Calculated properties

With HSE, we obtain for monoclinic In5Sn [C2/m] an electronic density of states near the Fermi level (within about 0.2 eV) of 0.394 states/eV per atom. Calculations on rhombohedral ordered Zn0.2Cd0.8S0.4Se0.6 [R3m] with LDA yield a hole conductivity effective mass (directional harmonic mean) of 0.160 mₑ. Calculations on tetragonal LiBa2CuO4 [P4/mmm] with GGA-PBEsol yield an enthalpy of formation of -1.9 eV/atom. Calculations on tetragonal ordered In0.25Ga0.5Al0.25As [I-42m] with HSE yield a min. optical phonon freq. at Γ (imag. as negative) of 74.05 cm-1. Calculations on rhombohedral Ti2CGe [R3m] with SevenNet-0 (machine-learned potential) yield an enthalpy of formation of -0.9 eV/atom. Calculations on Ag2Zn2In2Se3S3 [P1] with HSE yield a calculated VBM–CBM gap of 1.3 eV. With r²SCAN, we obtain for tetragonal IrNiSn4 [P4/mmm] a ρλ figure of merit for c-axis transport of 21.19 10⁻¹⁶ Ω m². With GGA-PBEsol, we obtain for In2AlGaSbAs3 [Cm] (remark: without LO-TO splitting) a top zone-centre optical mode of 328 cm-1.